Simulation summary

Pt2La7Te2 (space group #44), zirconium atom occupying a lanthanum lattice site (Zr(La)) (3-fold site), 1-in-21 replacement | vdW-DF (remark: doubtful: it includes the strain energy of another functional's geometry) | substitution energy: 1.79 eV
(100)-oriented Al3Co surface (space group #136), 9.3 Å thick film | HSE06 | work function: 4.32 eV
Os2Ba6N6O (space group #148), neutral oxygen interstitial (O(i)), 30-atom simulation cell | r²SCAN (remark: doubtful: the cells may be in different spin or electronic states, so their differences needn't come from the stated change) | spin polarisation near the Fermi level: 74.36 % | net spin moment of the cell: 6 μB
AgWHf (space group #129) | HISS | theoretical band gap: 0.00 eV
Al4Mn4W3CrMo4 (space group #215) | PBEsol (remark: not the ground state) | net magnetic moment: 0.44 μB per atom
Cu2Al2S3Se (space group C2), Pb substituting for Al, 1 in 8 | PBEsol | substitution energy: 2.69 eV
PtIrYSi2 (space group #129) | HSE12 | theoretical band gap: 0.00 eV
ReMo2NbTe8 (space group #25), arsenic atom occupying a tellurium lattice site (As(Te)) (site 4 of 4), 1-in-32 replacement | r2SCAN-L | theoretical widest gap near the Fermi level: 0.312 eV | theoretical gap between filled and empty levels: 0.000 eV
MoPt3Cu2 (space group P4/mmm), (101) surface, 5.3 Å film | r2SCAN+SOC | density of states within about 0.2 eV of the Fermi level: 0.710 states/eV per atom
Cu2Co5 (space group #166) | SevenNet-l3i5 (machine-learned potential) | volume: 11.2 Å³ per atom
TiHf3S4Se4 (space group #6), two-dimensional structure, 2 layers thick | rev-vdW-DF2 | theoretical smallest direct gap: 0.286 eV
(010)-oriented Hg2Cd3S4Te surface (space group #44), 8.5 Å thick film | HSE06 | theoretical smallest direct gap: 1.253 eV